Calculated properties

rhombohedral Ba₃Ge₂ (R3̄, rhombohedral); r²SCAN; computed energy band gap 0.00 eV
orthorhombic FeSb (Pbcm, orthorhombic); r²SCAN; volume 18.5 Å³/atom
hexagonal GaCr₂VN₂ (P6̄m2, hexagonal); r²SCAN; volume 10.5 Å³/atom
Th4ScCoPd14 (C2/m), double counting: fixed, bands: pbesol, kelvin: 600; PBEsol+DMFT at 600 K with a fixed double counting, paramagnetic; DMFT gap in the paramagnetic phase 0.0 eV; m*/m_band (DMFT) 1.79; DMFT electronic specific heat coefficient per formula unit 28.7 mJ/(mol K²); largest PM-state long-lived site magnetic moment along one axis calculated with DMFT 0.66 μ_B; highest DMFT-calculated instantaneous local moment along the quantization axis 1.46 μ_B
monoclinic Cu₂MnHfS₄ (Pc, monoclinic); r2SCAN+rVV10; volume 17.8 Å³/atom
trigonal Mn₂HfSe₄ (P3̄m1, trigonal); r2SCAN+rVV10; density 5.82 g/cm³; energy above the lowest-energy combination of other phases 93 meV/atom; cohesive energy per atom 4.59 eV atom⁻¹
orthorhombic Ca₃B₄ (Pmc2₁, orthorhombic), treated as non-magnetic; r²SCAN; volume 18.9 Å³/atom
orthorhombic Li₂PdS₂ (Immm, orthorhombic); r²SCAN; volume 18.3 Å³/atom
monoclinic Pb₇C₂ (P2₁/m, monoclinic); r²SCAN; ΔHf 0.03 eV atom⁻¹
rhombohedral MnTcO₃ (R32, rhombohedral); HSE06; volume 11.2 Å³/atom
NaCl-type AgI(311) surface; r²SCAN (remark: perhaps lowered by a distortion); surface energy 0.10 J/m²
LuScVFe3 (R3m), double counting: fixed, bands: pbesol, kelvin: 600; PBEsol+DMFT at 600 K with a fixed double counting; proportion of states on the magnetic ions at the poorer edge of the DMFT band gap, defined as 0 if the gap is absent or set by a broad band 0.00 %